With DFT-LDA, we obtain for Ti4GaCuZn6 (space group P2/m) (1 + 1 superlattice) (remark: doubtful: it includes the strain energy of another functional's geometry) a heat of formation of -0.22 eV atom⁻¹.

Calculations on NiAuO2 (space group No. 166) with r2SCAN meta-GGA yield a mass per unit volume of 10.47 g/cm^3, a mean nearest-neighbour distance of 1.985 Å, a unit-cell parameter a of 2.955 Å, a c lattice constant of 18.09 Å and a mean bond length at the Ni site for 6-fold coordination of 1.969 Å.

With r2SCAN meta-GGA, we obtain for AgCuRh2Zr8 (space group No. 51) (2/2 superlattice) a mass per unit volume of 7.758 g/cm^3, a mean nearest-neighbour distance of 2.857 Å, a unit-cell parameter a of 10.86 Å, a cell parameter along the b axis of 4.681 Å, a c lattice constant of 9.326 Å and a mean bond length at the Cu site for 8-fold coordination of 2.851 Å.

Calculations on ScSmP2 (space group No. 166) with DFT-LDA yield a magnetic moment per atom of 1.29 μ_B/atom.